DFT results

compound, functional, remark, result
YRh2(110) on top of ZrSe3(001), r2SCAN+rVV10, this method failed a lab check: work of separation, ideal work of separation 2.05 J/m²
CsO(011) on top of Ba4Sb2O(101), r2SCAN+rVV10, -, ideal work of separation 0.42 J/m²; minimum interfacial distance 2.51 Å; dipole-induced potential shift at the interface -1.00 eV
R32 Ni3Se2(10-11) on Fm-3m GeTe(100), r2SCAN+rVV10, this method failed a lab check: work of separation, ideal work of separation 0.93 J/m²
ZrSi2(010) on top of PbSe(110), r2SCAN+rVV10, this method failed a lab check: work of separation, ideal work of separation 1.69 J/m²
InAs(110) on top of cubic CdS(110), r2SCAN+rVV10, -, work of separation W_sep 1.24 J/m²; minimum distance across the interface 2.55 Å; dipole-induced energy shift at the interface -0.28 eV
CuNbO3(110) on top of Y2SiO5(10-1), r2SCAN+rVV10, -, ideal work of separation 1.37 J/m²; minimum interfacial distance 1.92 Å; dipole-induced potential shift at the interface 0.99 eV
film of Sn(100) on Ta-ended TaN(0001) (ε-TaN structure), r2SCAN+rVV10, -, ideal work of separation 3.67 J/m²; work of adhesion (capped at twice the metal surface energy) 1.19 J/m²; contact angle θ 0 deg; equilibrium interface separation d_eq 2.15 Å
Ge(110) on top of ZnGeAs2(110), r2SCAN+rVV10, -, work of separation W_sep 2.10 J/m²; minimum distance across the interface 2.39 Å; dipole-induced energy shift at the interface 0.04 eV
TiSi(001) on top of cubic CdSe(110), r2SCAN+rVV10, this method failed a lab check: work of separation, ideal work of separation 1.06 J/m²
Ti5Si3(10-10) on top of VNi3(001), r2SCAN+rVV10, -, ideal work of separation 5.10 J/m²; minimum interfacial distance 2.31 Å; work function difference (Ti5Si3 minus VNi3) 0.07 eV
AlTi4N3(0001) on top of Ge2ON2(100), r2SCAN+rVV10, this method failed a lab check: work of separation, ideal work of separation 4.52 J/m²
Nd(0001) on top of BaMoO4(101), r2SCAN+rVV10, this method failed a lab check: work of separation, ideal work of separation 1.79 J/m²